DFT results

## transition state of the gas-phase reaction Ru(C2H5)Cp(CO)2 + Si(NH2)4 → Ru(NHSi(NH2)3)Cp(CO)2 + C2H6, singlet path; second reactant: a molecular model of an amino group; surface modeled: silicon nitride
ωB97X-D3(BJ) results
remark: another of the model's groups binds in the highest saddle, which may lie too low
length of the forming H–C bond: 1.40 angstrom
Mayer bond index for the forming H-C bond: 0.46

## AlN (wurtzite), Mg content 8.33% and Hf content 8.33% of cation sites, (0001) film, ε_xx = ε_yy = +1%, single SQS cell (Al40Mg4Hf4N48)
DFT-PBEsol results
remark: not checked against measurements
open-circuit longitudinal sound velocity along the c axis: 8.64 km s⁻¹

## reaction Ir(acac)3* + H* → Ir(acac)2* + Hacac* on Ir(211), Hacac: acetylacetone (enol), acac: acetylacetonate
optB88-vdW//rev-vdW-DF2 results
remark: the same calculation in rev-vdW-DF2 missed its lab check; the path may rise further; only an estimate, as no saddle converged
ΔE‡ from the separately adsorbed reactants: 2.12 eV

## wurtzite gallium mononitride [P63mc, hexagonal], F–vacancy complex (F_N–V_Ga), charge +1, spin 1, about Cs symmetry, nucleus: Ga with 4 N at 1.88 to 1.99 Å, 3.29 Å from the atom with the most spin, mean of 2 alike
hybrid DFT (HSE06) results
remark: the ground state is unsure
⁶⁹Ga nuclear quadrupole coupling eQV_zz/h: -22.8 MHz
asymmetry parameter η: 0.16
net spin within the atom's Voronoi cell: -0.002 electrons
site-projected net spin of s character (PAW sphere): -0.001 electrons
local p-channel spin population (PAW-sphere projection): -0.001 electrons
d-orbital spin population in the atom's PAW sphere: 0.001 electrons

## AlH3(N(CH3)3)/Al3Ti(110) (Al-terminated)
optB88-vdW//rev-vdW-DF2 results
remark: the same calculation in rev-vdW-DF2 missed its lab check
E_ads (negative if bound): -1.39 eV
E_f (vs. Al(s), CH4(g), NH3(g), H2(g)): 1.00 eV

## the reaction star-C4* → CCC* + C* on Ru/Si-terminated CsCl-type RuSi(110), star-C4: three bare carbon atoms around a fourth
harmonic transition-state theory on r2SCAN+rVV10//rev-vdW-DF2 results
remark: the same calculation in rev-vdW-DF2 missed its lab check on barriers
log10 of the forward rate constant in s⁻¹ at 200 °C: 1.2
log10 of the forward rate constant in s⁻¹ at 300 °C: 3.4
log10 of the forward rate constant in s⁻¹ at 400 °C: 4.9
log10 k_b (s⁻¹ per site, unit coverages) at 300 °C: -0.9

## Si–N bond cleavage in the silicon oxynitride cluster model Si(OSiH3)(NH2)2-NHSiH3 by HF2⁻ in aqueous solution, 3 additional explicit H₂O, etchant at 1 mol L⁻¹, associative reaction path
ωB97M-V/SMD//B3LYP-D4 results
remark: this method missed its lab check; the change with temperature is unreliable; probably overstates the barrier, as another protonated group would leave first; ωB97M-V's Si-N barriers are far below those from measured etch rates
ΔG‡(80 °C, largest rise from reactants or any earlier minimum): 88.1 kJ/mol
common logarithm of the transition-state theory (TST) rate per bond per second in 1 molar etchant at 80 °C: -0.2

## an isolated pair of neutral Be and C atoms, lowest electronic state found, relative to the separate atoms
scalar-relativistic ωB97M-V results
remark: not checked against measurements
interaction potential at an internuclear distance of 0.6 Å: 48.01 eV
interaction potential at an internuclear distance of 0.7 Å: 31.29 eV
interaction potential at an internuclear distance of 0.8 Å: 20.34 eV
interaction potential at an internuclear distance of 0.9 Å: 12.69 eV
interaction potential at an internuclear distance of 1 Å: 7.533 eV
interaction potential at an internuclear distance of 1.1 Å: 3.962 eV

## 180° domain wall on (010) in polar orthorhombic (Pca21) ZrO2, tetragonal displacement pattern conserved, polar layers translated by 1/2 unit cell, (ε_a, ε_b) = (0%, -3%) perpendicular to P
r2SCAN+rVV10 results
remark: not checked against measurements
calculated band gap (of a single domain, on the supercell's k-mesh): 4.34 eV
calculated band gap (with the walls, on the supercell's k-mesh): 4.27 eV
upward shift of the valence band top from its single-domain position: 0.08 eV
CBM relative to the single-domain CBM: 0.02 eV

## transformation of H2O plus SiH(OH)(AsH2)(SiH3) into Si(OH)2(AsH2)(SiH3) plus H2 under aqueous conditions, 1 M undissociated species in pure water, implicit solvent only
PBE0-D3(BJ)/SMD//B3LYP-D4 results
remark: checked against only a few measurements
ΔG_rxn at 25 °C: -70.4 kJ/mol

## Si(100)-(2×1), with one Cl on each dimer atom, surface Si atom (bonded to 3 Si, and to I of the adsorbate; 1.9 Å below the adsorbate-free surface's top heavy atom) beside reacted HfI4 (split into ClHfI3 (with Cl from the slab, with no bond to the surface) and I (on Si)), coverage 0.85 per nm²
r2SCAN+rVV10 results
remark: other products may be lower
minimum Si–Si bond length: 2.36 angstrom
d_max(Si–Si): 2.42 angstrom
distance from surface Si to the bonded I atom of the adsorbate: 2.45 angstrom

## amorphous InGaZnO4 (a-InGaZnO4), Ga atom (with a share of the trapped electrons; neighbours O at 1.84, 1.91 and 1.91 Å; nearest metal In at 2.64 Å; 1.71 Å from the defect) at an O vacancy holding one H (charge -1; as H on metal; the missing O was bonded to 1 In, 1 Ga and 1 Zn; nearest metals In at 1.6 Å, Ga at 1.7 Å, Zn at 2.5 Å, Zn at 2.7 Å and Ga at 3.7 Å)
HSE06 on r2SCAN geometries results
remark: such values missed their lab check; a learned potential made the glass; metals trap two of the electrons, and in HSE06 such forms are almost never as stable as charge +1
⁷¹Ga quadrupolar coupling constant C_Q: -13.2 MHz
electric field gradient asymmetry parameter: 0.68

## gas-phase dissociative ionization e⁻ + MoMeF → MoMe⁺ + F + 2 e⁻
CCSD(T)//ωB97X-D3(BJ) results
remark: not checked against measurements
0 K thermochemical threshold energy: 12.52 eV

## a-In–Ga–Zn–O with cation ratio In:Ga:Zn = 5:1:6, O atom (bonded to 3 In and 1 Ga; to 2 In, 1 Ga and 1 Zn without the defect; 2.78 Å from the defect) at an O vacancy (charge +2; the missing O was bonded to 2 In and 1 Zn; nearest metals Zn at 2.1 Å, In at 2.4 Å, In at 2.4 Å, Zn at 3.0 Å and In at 3.3 Å)
DFT (r2SCAN) results
remark: such values missed their lab check; a learned potential made the glass; includes a lasting rearrangement of the glass
¹⁷O quadrupolar coupling constant C_Q: 2.37 MHz
electric field gradient asymmetry parameter: 0.87

## gas-phase negative ion formation via e⁻ + Si(SiH3)Cl2 → Si(SiH3)Cl + Cl⁻
CCSD(T)//ωB97X-D3(BJ) results
remark: not checked against measurements
0 K thermochemical threshold energy: -0.03 eV

## ligand substitution in aqueous medium ([Ti(OH)4(H2O)2] + C4H7NO4 ⇄ [Ti(C4H6NO4)(OH)3(H2O)] + 2 H2O), ligand, in any protonation state: L-aspartate
ωB97M-V/C-PCM//B3LYP-D4 with no outer waters results
remark: not checked against measurements, and ωB97M-V/SMD's mean absolute error on binding constants is 8.1 log units
common logarithm of the reaction equilibrium constant at 25 °C: 8.0

## gas-phase dissociative ionization e⁻ + GaH3(PMe3) → GaH2(PMe3) + H⁺ + 2 e⁻
PBE0-D3(BJ)//ωB97X-D3(BJ) results
remark: not checked against measurements
0 K thermochemical threshold energy: 16.94 eV

## p-OSG (SiCOH) with 2 CH3 per 3 Si (cell composition Si27C18O45H54), reaction Si-O + H2O → Si-OH + H-O of one molecule with one Si-O bond, single reaction site picked for a low TS: breaking bond 1.61 Å, first shell of attacked Si 4 O, first shell of leaving O 2 Si, angle at leaving atom 148°
rev-vdW-DF2 on r2SCAN+rVV10 geometries results
remark: barely checked against measurements; the glass is a bond-switching model; probably about 0.2 eV too low, to judge by coupled cluster on molecules
energy of the transition state with respect to the separated reactants (free molecule and glass): 0.91 eV
ΔE‡ relative to the molecule's lowest minimum beside the bond: 1.20 eV

## clean Mo(110) surface, Al atom (bonded to 3 C, and to 3 Mo of the surface) of intact adsorbed AlMe3, adsorbed at a surface density of 0.89 × 10¹⁴ per cm²
r2SCAN ΔSCF on r2SCAN+rVV10 geometries results
remark: not checked against measurements; at best metastable, as a reacted form is lower
core-level Al 2p3/2 binding-energy shift (relative to Al bonded to 3 C in gaseous AlMe3, after adding the adsorbate-free surface's work function): -2.49 eV
initial-state part of the Al 2p3/2 shift (relative to Al bonded to 3 C in gaseous AlMe3, after adding the adsorbate-free surface's work function): 0.63 eV
final-state (screening) part of the Al 2p3/2 shift (relative to Al bonded to 3 C in gaseous AlMe3, after adding the adsorbate-free surface's work function): -3.12 eV

## the gas-phase dissociative ionization e⁻ + InH(OMe) → InH⁺ + OCH3 + 2 e⁻
ωB97M-V//ωB97X-D3(BJ) results
remark: not checked against measurements
0 K thermochemical threshold energy: 9.78 eV

## α-quartz SiO2(0001) with a geminal silanol density of 9.7 nm⁻², etch step (*O)2SiF2 + CHF3(g) → (*O)SiF3 + *OCHF2 (CHF3 breaking the Si-O back bond), in-plane cell area of 1.44 nm²
HSE06-D3(BJ)//r2SCAN+rVV10 results
remark: not checked against measurements
reactant adsorption energy (negative if bound): -0.28 eV
energy change on forming the product from the separated reactants: 1.70 eV
E(product) − E(separated reactants) at the best site found: 1.06 eV

## the reaction Ru(cymene)(chd)(g) + 32 H2O(g) → Ru(s) + 16 CO2(g) + 43 H2(g), chd: 1,3-cyclohexadiene, cymene: p-cymene
rev-vdW-DF2 results
remark: this method missed its lab check, putting depositions too far uphill
reaction energy (electronic): 15.85 eV
reaction free energy at 200 °C with each gas at 1 bar: -5.23 eV
reaction free energy at 300 °C with each gas at 1 bar: -8.02 eV
reaction free energy at 400 °C with each gas at 1 bar: -10.94 eV

## hafnium substituting for a single silicon atom 0.6 Å beneath the nickel-terminated (100) surface of delta-Ni2Si, indexed with b < a < c
rev-vdW-DF2 results
signed vertical distance of Hf above the clean slab's top atoms: -0.77 angstrom
distance of Hf from the ideal lattice position: 0.27 angstrom
shortest Hf–Ni distance: 2.48 angstrom
AIM atomic charge q_Hf: 1.35 e
maximal displacement magnitude among host atoms: 0.67 angstrom

## Ge–Si bond cleavage in Ge(SiH3)F2-SiH3 (a cluster model of SiGe) by F⁻ in aqueous solution, 3 additional explicit H₂O, etchant at 1 mol L⁻¹, associative reaction path
ωB97M-V/SMD//B3LYP-D4 results
remark: this method missed its lab check; B3LYP-D4 and ωB97M-V disagree, so the saddle may be misplaced; ωB97M-V's barriers for Ge and SiGe are far above those from measured etch rates
ΔG‡(25 °C, largest rise from reactants or any earlier minimum): 131.4 kJ/mol
common logarithm of the transition-state theory (TST) rate per bond per second in 1 molar etchant at 25 °C: -10.2
log k_2 (Eyring, per bond, k_2 in M⁻¹ s⁻¹, 25 °C, infinite dilution): -10.2